First-principles data

transition-state theory on RPBE//r2SCAN+rVV10 predicts that the etch step CH3F(g) → CH3 (on 1 Al) + F (on 1 Al) (CH3F breaking its C-F bond) on bare Al(111) (1.10 nm² cell) (remark: not checked against measurements) has a log10 of the rate of crossing the barrier in s⁻¹ (from the gas at 1 Torr, per free site, 25 °C) of -9.3, a log10 of the rate of crossing the barrier in s⁻¹ (from the gas at 1 Torr, per free site, 250 °C) of -3.8 and a log10 of the rate of crossing the barrier in s⁻¹ (from the gas at 1 Torr, per free site, 600 °C) of -0.6.
transition-state theory on ωB97M-V//r2SCAN+rVV10 gives the ligand transfer F* + BCl3 → Cl* + BFCl2, which hands Cl to a top Al atom (originally bonded to 2 O and 2 F) on fluorinated alpha-Al2O3(0001), 10.2 F/nm² (cell area 1.37 nm²) (remark: r2SCAN+rVV10 missed its lab check on barriers; a lower path may exist; the starting site has a lower form) a log10 of the rate of crossing the barrier in s⁻¹ (from the gas at 1 Torr, per free site, 350 °C) of 4.3 and a log10 of the rate constant of crossing the barrier in s⁻¹ (from the adsorbed state, 150 °C) of 12.0.
transition-state theory on HSE06-D3(BJ)//r2SCAN+rVV10 gives the etch step (*N)2SiF2 + H2O(g) → (*N)SiF2(OH) + *NH (H2O breaking the Si-N back bond; once the site has reacted with 1 HF) on β-Si3N4(10-10) with 4.5 NH2 and 4.5 NH per nm² (1.32 nm² cell) (remark: r2SCAN+rVV10 missed its lab check on barriers; a lower path may exist) a log10 of the rate of crossing the barrier in s⁻¹ (from the gas at 1 Torr, per free site, 250 °C) of -11.3, a log10 of the rate of crossing the barrier in s⁻¹ (from the gas at 1 Torr, per free site, 600 °C) of -6.0, a log10 of the rate constant of crossing the barrier in s⁻¹ (from the adsorbed state, 25 °C) of -21.5, a log10 of the rate constant of crossing the barrier in s⁻¹ (from the adsorbed state, 250 °C) of -7.3 and a log10 of the rate constant of crossing the barrier in s⁻¹ (from the adsorbed state, 600 °C) of 0.2.
transition-state theory on HSE06-D3(BJ)//r2SCAN+rVV10 predicts that the ligand transfer F* + TiCl4 → Cl* + TiFCl3, which hands Cl to a top Zr atom (originally bonded to 6 F; already with 2 Cl in place of as many F) on (100) face of β-ZrF4 (cell area 1.54 nm²) (remark: r2SCAN+rVV10 missed its lab check on barriers; a higher saddle may lie on the way; other bonds change too; the barrier may be largely the molecule's release from another site; the products lie above the transition state; the saddle may be that of another motion) has a log10 of the rate of crossing the barrier in s⁻¹ (from the gas at 1 Torr, per free site, 150 °C) of 3.4, a log10 of the rate of crossing the barrier in s⁻¹ (from the gas at 1 Torr, per free site, 250 °C) of 2.7, a log10 of the rate of crossing the barrier in s⁻¹ (from the gas at 1 Torr, per free site, 350 °C) of 2.3, a log10 of the rate constant of crossing the barrier in s⁻¹ (from the adsorbed state, 150 °C) of 7.5, a log10 of the rate constant of crossing the barrier in s⁻¹ (from the adsorbed state, 250 °C) of 8.4 and a log10 of the rate constant of crossing the barrier in s⁻¹ (from the adsorbed state, 350 °C) of 9.0.
transition-state theory on RPBE//r2SCAN+rVV10 predicts that the etch step Cl2(g) → Cl (on a further Si) + Cl (on a further Si), with the surface's Si-Si and Si-Si parted, and Si-H formed (the first reaction of Cl2 near the Ge-Si back bond of (*Si)GeCl3) on Si(111) with a full layer of H, one on each top Si atom (cell area 1.15 nm²) (remark: r2SCAN+rVV10 missed its lab check on barriers; another bond may react more easily) has a log10 of the rate of crossing the barrier in s⁻¹ (from the gas at 1 Torr, per free site, 25 °C) of -14.9, a log10 of the rate of crossing the barrier in s⁻¹ (from the gas at 1 Torr, per free site, 250 °C) of -7.5 and a log10 of the rate of crossing the barrier in s⁻¹ (from the gas at 1 Torr, per free site, 600 °C) of -3.5.
transition-state theory on RPBE//r2SCAN+rVV10 predicts that the etch step NF3(g) → F (on 1 C) + NF2 (near the surface, with no covalent bond to it) (NF3 breaking its N-F bond) on bare diamond(100), with symmetric dimers (2×1) (1.01 nm² cell) (remark: not checked against measurements; its electronic state is in doubt; r2SCAN+rVV10's magnetism here may be an artefact) has a log10 of the rate of crossing the barrier in s⁻¹ (from the gas at 1 Torr, per free site, 25 °C) of -6.9, a log10 of the rate of crossing the barrier in s⁻¹ (from the gas at 1 Torr, per free site, 250 °C) of -2.8 and a log10 of the rate of crossing the barrier in s⁻¹ (from the gas at 1 Torr, per free site, 600 °C) of -0.4.
transition-state theory on r2SCAN+rVV10 predicts that the reaction O-Sc(C5H5)2* + O3 → O-Sc(C5H5)(C5H5O3)* (oxidant's insertion; following O-H* + ScCp3 → O-Sc(C5H5)2* + CpH; the grafted Sc is bonded to one O and one OH of the surface) on SiO2(101) surface (α-cristobalite) bearing 4.9 OH/nm² as single silanols (surface supercell of 1.63 nm²) (remark: not checked against measurements; one determinant describes ozone poorly) has a log10 of the rate of crossing the barrier in s⁻¹ (from the gas at 1 Torr, per free site, 300 °C) of 4.3, a log10 of the rate of crossing the barrier in s⁻¹ (from the gas at 1 Torr, per free site, 400 °C) of 3.8, a log10 of the rate constant of crossing the barrier in s⁻¹ (from the adsorbed state, 100 °C) of 9.1, a log10 of the rate constant of crossing the barrier in s⁻¹ (from the adsorbed state, 200 °C) of 9.7, a log10 of the rate constant of crossing the barrier in s⁻¹ (from the adsorbed state, 300 °C) of 10.1 and a log10 of the rate constant of crossing the barrier in s⁻¹ (from the adsorbed state, 400 °C) of 10.3.
transition-state theory on RPBE//r2SCAN+rVV10 gives the etch step (*Ge)(*GeH)2GeH + NH3(g) → (*GeH)2GeH(NH2) + *GeH (NH3 breaking the Ge-Ge back bond) on (110)-oriented germanium in which every top surface atom carries one H atom (in-plane cell area of 1.36 nm²) (remark: r2SCAN+rVV10 missed its lab check on barriers) a log10 of the rate of crossing the barrier in s⁻¹ (from the gas at 1 Torr, per free site, 25 °C) of -22.3, a log10 of the rate of crossing the barrier in s⁻¹ (from the gas at 1 Torr, per free site, 250 °C) of -11.7 and a log10 of the rate of crossing the barrier in s⁻¹ (from the gas at 1 Torr, per free site, 600 °C) of -5.9.